DFT results

DFT-r2SCAN predicts that VI₃ (space group R3̄) has a density ρ of 4.77 g cm⁻³ and a cohesive energy per atom of 2.82 eV/atom. When it is measured, the density is 5.21 g/cm³ (rhombohedral).
DFT-PBE predicts that OsTbSi₂ (space group Cmcm) (no spin) has a bulk modulus B0 of 132 GPa.
r²SCAN+U predicts that CoF2 (space group Pa-3) has a density ρ of 4.99 g cm⁻³ and an energy relative to competing phases of 25 meV atom⁻¹. In experiments on CoF2 (P42/mnm), the density is 4.46 g/cm³ (298 K).
r²SCAN+U gives Rb2ScCrF6 (space group Fm-3m) a computed minimum direct band gap of 0.54 eV.
DFT-r2SCAN gives Fe₄ZnCaLi₄O₁₀ (space group P1) a ΔHf of -2.0 eV/atom.
DFT-r2SCAN gives minium (Pb₃O₄) an ion-clamped dielectric constant (r²SCAN) of 5.26.
r²SCAN+rVV10 predicts that scheelite-type TcAgO₄ has a computed E_gap of 1.6 eV.
DFT-PBE predicts that Ir₄V (space group I4/m) has a V/N of 14 Å³ per atom.
DFT-r2SCAN predicts that Ir₂BaKGe₆ (space group P4mm) has a density ρ of 7.90 g cm⁻³, an energy relative to competing phases of 60 meV atom⁻¹, a cohesive energy per atom of 4.40 eV/atom and a density of states at the Fermi energy of 0.45 per eV per atom.
DFT-r2SCAN predicts that PtNaAs (space group P2₁3) has a ΔHf of -0.6 eV/atom.
DFT-HSE06 gives Li₃OF (space group R3̄m) a computed minimum direct band gap of 6.65 eV.
DFT-PBE gives CuMgCa (space group Pnma) a density ρ of 3.08 g cm⁻³, an energy relative to competing phases of -3 meV atom⁻¹, a cohesive energy per atom of 2.45 eV/atom and a density of states at the Fermi energy of 0.53 per eV per atom.
HSE06+D3 gives Te6BrCl2 (space group Cm) a V/N of 30 Å³ per atom.
DFT-PBE gives IrFe₃Y₂ (space group P6₃/mmc) a maximum atomic magnetic moment μ_max of 1.99 μ_B, a magnetisation μ0M of 0.00 T, an absolute spin polarisation at the Fermi level of 0.0 % and an energy change from FM to the most stable non-FM ordering of -9 meV per magnetic atom.
r²SCAN+D4 predicts that Mo₃Te₄ (space group R3̄) has a density ρ of 7.35 g cm⁻³, an energy relative to competing phases of -31 meV atom⁻¹ and a density of states at the Fermi energy of 0.36 per eV per atom.
DFT-PBE predicts that Ta₂Zr₃Ni₂O₁₃ (space group Cm) has a ΔHf of -2.6 eV/atom.
diffusion Monte Carlo on cohesion (with LDA's fixed nodes) gives S (space group R-3) an atomisation energy per atom calculated with diffusion QMC of 2.83 eV/atom. As measured, S (Fddd) has a cohesive energy of 276.98 kJ/mol (standard enthalpy of atomisation).
DFT-r2SCAN gives Ni₂Sr₃O₅Cl₂ (space group I4/mmm) a V/N of 15 Å³ per atom.
r²SCAN+rVV10 gives Tl3YBr6 (space group P21/c) a magnetization M of 0.0 Bohr magnetons per atom.
r²SCAN+rVV10 predicts that CuFeO₃H₂F (space group P2₁) has a V/N of 9 Å³ per atom.
DFT-r2SCAN gives BeFe₄B (space group P4/mcc) a magnetization M of 1.6 Bohr magnetons per atom.
DFT-r2SCAN predicts that Be₃YbCa₂Si₃ (space group P6̄m2) has a magnetization M of 0.0 Bohr magnetons per atom.
DFT-PBE predicts that the antiperovskite SnBa₃O(211) surface (space group Pm3̄m) has a γ_surf of 0.5 J/m2.
DFT-PBE predicts that Zn₂CoLa (space group Cmcm) has a computed E_gap of 0.0 eV.
DFT-PBEsol predicts that LuThPd2 (space group Amm2) has a density ρ of 11.68 g cm⁻³ and a density of states at the Fermi energy of 0.80 per eV per atom.
r²SCAN+U gives MnZnO₃ (space group R3c) a density ρ of 5.87 g cm⁻³ and an energy relative to competing phases of 84 meV atom⁻¹.
DFT-r2SCAN gives Rh₃La₂Si₅ (space group Ibam) a N_Si,p(EF) of 0.160 per eV per atom of any kind.
DFT-r2SCAN predicts that LuLaSe₂ (space group Fd3̄m) has a G-modulus of 35 GPa and a modulus of elasticity of 93 GPa.
r²SCAN0 gives ZrRb₂F₆ (space group Fm3̄m) a computed E_gap of 10.8 eV.
DFT-r2SCAN gives CoNa₂P₂O₇ (space group C2/c) a V/N of 11 Å³ per atom.
r²SCAN+U predicts that WAgF₈ (space group P2₁) has a maximum atomic magnetic moment μ_max of 0.40 μ_B, a magnetisation μ0M of 0.00 T and an energy change from FM to the most stable non-FM ordering of -49 meV per magnetic atom.
r²SCAN+U predicts that CrLa₂O₂Cl₄ (space group P1̄) has a ΔHf of -2.8 eV/atom.